4H-SiC (P63mc), interstitial C, net spin 1 μB at charge +1 and 2 μB at charge 0 by HSE06 (remark: the spin is unsure) → (+/0) thermodynamic transition level above the valence band edge 1.56 eV, (+/0) thermodynamic transition level below the conduction band edge 1.58 eV
bond scission in a free SiF₄(NH₃) molecule to form SiF₄ and NH₃ by r2SCAN-D4//ωB97X-D3(BJ) (remark: not checked against measurements) → bond strength (BDE, 0 K) 0.35 eV
β-Si₃N₄, Ge_Si center, charge 0, atom: N with 2 Si at 1.72 Å and 1 Ge at 1.82 Å, 1.8 Å from the defect by PBEsol ΔSCF on r2SCAN geometries (remark: such values missed their lab check) → N 1s XPS chemical shift vs. the equivalent site in the defect-free crystal -0.01 eV, N 1s core-level shift with respect to the site-averaged pristine bulk value 0.09 eV
electron-impact fragmentation of SiH(OSiH₃) gas into the cation Si(OSiH₃)⁺ and the atomic anion H⁻ by CCSD(T)//ωB97X-D3(BJ) (remark: not checked against measurements) → thermochemical onset at 0 K 8.66 eV
amorphous HfO₂ surface bearing 6.7 OH groups per nm², aniline adsorbed, in-plane cell area 1.19 nm² by optB88-vdW//r2SCAN+rVV10 (remark: not checked against measurements; one patch of a glass that a learned potential made) → molecular adsorption energy (negative if bound) -1.42 eV
Ni-terminated δ-Ni2Si(001) with a flat, clean surface, termination whose next layer down is (Si) at a depth of 0.64 Å, minimal surface unit cell by LAK + Boltzmann transport (remark: the same calculation in r2SCAN missed its lab check on pure metals) → degree of diffuse electron scattering, 1 - p (0 when purely specular) 0.162, dρ/d(1/t) per surface in the thick-film limit, averaged over transport directions 2.97 μΩ cm nm, surface-scattering contribution to the resistivity–thickness product per surface, thick-film limit, current along [010] 3.67 μΩ cm nm, surface-scattering contribution to the resistivity–thickness product per surface, thick-film limit, current along [100] 2.27 μΩ cm nm, diffuse scattering fraction 1 - p before relaxation (0 for specular scattering) 0.153, surface-scattering contribution to the resistivity–thickness product per surface, thick-film limit, for fully diffuse scattering (p = 0) 18.38 μΩ cm nm
an adlayer of Me-amd on Al-terminated θ-CuAl2(001), 1.83 nm² cell, Me-amd: N,N'-dimethylacetamidinate by rev-vdW-DF2 → work function Φ at 0.5 nm⁻² 3.40 eV, Δq_Bader per adsorbate (mean, negative for electron gain) at 0.5 nm⁻² -0.95 e, work function Φ at 1.1 nm⁻² 2.93 eV, Δq_Bader per adsorbate (mean, negative for electron gain) at 1.1 nm⁻² -0.97 e, work function Φ at 1.6 nm⁻² 2.56 eV, Δq_Bader per adsorbate (mean, negative for electron gain) at 1.6 nm⁻² -0.98 e
gas-phase reaction SiMe2(OMe)2 + H2O → SiMe2(OH)(OMe) + MeOH by ωB97M-V//PBE0-D3(BJ) (remark: not checked against measurements) → ΔH(298 K) of reaction 4.6 kJ/mol, Gibbs free energy change of the reaction at 298 K and 1 bar -1 kJ/mol, Gibbs free energy change of the reaction at 500 K and 1 bar -6 kJ/mol, Gibbs free energy change of the reaction at 700 K and 1 bar -12 kJ/mol
cyclo[CH₂CH₂CH₂CH₂CH₂CH]* + * → cyclo[CH₂CH₂CH₂CH₂CHCH]* + H* over Rh(111) by rev-vdW-DF2 → carbon-hydrogen distance in the activated complex (bond being broken) 1.22 angstrom, magnitude of the TS imaginary frequency with the slab atoms held fixed 195 cm^-1, net Bader charge of the adsorbate at the transition state 0.05 e, ZPE correction to the forward barrier -0.06 eV
gas-phase reaction Si(NEt2)4 + NH3 → Si(NH2)(NEt2)3 + HNEt2 by ωB97M-V//PBE0-D3(BJ) (remark: not checked against measurements) → ΔH(298 K) of reaction 6.4 kJ/mol, Gibbs free energy change of the reaction at 298 K and 1 bar -15 kJ/mol, Gibbs free energy change of the reaction at 500 K and 1 bar -29 kJ/mol, Gibbs free energy change of the reaction at 700 K and 1 bar -42 kJ/mol
amorphous InGaZnO4 (cooled at 270 K/ps), Ga atom (neighbours O at 1.77, 1.85, 1.89 and 1.91 Å; nearest metal Ga at 2.98 Å; 2.09 Å from the defect) at an O vacancy (charge +2; the missing O was bonded to 1 In and 2 Ga; nearest metals Ga at 1.6 Å, Ga at 2.1 Å, In at 2.3 Å, In at 3.3 Å and Zn at 3.6 Å) by LAK on r2SCAN geometries (remark: such values missed their lab check; a learned potential made the glass; includes a lasting rearrangement of the glass) → ⁷¹Ga quadrupolar coupling constant C_Q -28.6 MHz, asymmetry ηQ of the quadrupole coupling tensor 0.67
dissociation of LaH₃⁻ into LaH₂ and H⁻ in the gas phase by ωB97M-V//ωB97X-D3(BJ) (remark: not checked against measurements) → reaction energy for dissociation at 0 K 2.96 eV